First-principles data

| compound | system | theory | remark | result |
|---|---|---|---|---|
| α-quartz SiO2(10-10) with 7.6 vicinal silanols per nm² | etch step (*O)Si(OH)3 + H2O(g) + H2O(g) → *OH + H2O(g) + Si(OH)4(g) (H2O breaking the last Si-O back bond, with a second H2O as the proton's relay; once the site has reacted with 2 H2O), in-plane cell area of 1.31 nm² | HSE06-D3(BJ)//r2SCAN+rVV10 with a ωB97M-V cluster correction | not checked against measurements | co-adsorption energy of the two reactant molecules (negative if bound) -1.29 eV |
| Si | Se_Si-F_i complex, charge 0, spin 1/2, about Cs symmetry, nucleus: Si with 4 Si at 2.36 Å, 4.46 Å from the atom with the most spin, mean of 6 alike | PBEsol on HSE06 geometries | probably depends on the cell's size; sensitive to the k-mesh; the isotropic part lacks core polarization | ²⁹Si isotropic hyperfine coupling constant -21.4 MHz; axial spin-dipolar term b of the ²⁹Si A-tensor (A∥ = a_iso + 2b) -0.08 MHz |
| Hf0.5Zr0.5O2:Sc (Pca2₁, 12.5% cation-site substitution, 3.12% of O sites vacant for charge balance) | uniform switching through the tetragonal structure, (001) film, ε_biax = 0%, one quasirandom Hf14Zr14Sc4O62 cell | r2SCAN+rVV10 | not checked against measurements | ΔEsw (switching barrier) 26.4 meV per formula unit; relative energy of the reversed state (initial state = 0, dopants not redistributed) 7.8 meV per formula unit; c-axis spontaneous polarization, half the polarization change on switching 42.1 μC/cm2 |
| the reaction ScCp3* → ScCp2* + (Cp)* on Al/Sc-terminated Al3Sc(111) precovered with 3.4 C2H5 per nm² | 2.03 nm² cell | optB88-vdW//rev-vdW-DF2 | the same calculation in rev-vdW-DF2 missed its lab check on clean surfaces' barriers; the layer rearranges into a higher form than its reference, and a lower one may exist; any barrier to entering the layer is left out; only an estimate, as no saddle converged | transition-state level on the energy profile, with the gas-phase reactant as zero -1.13 eV |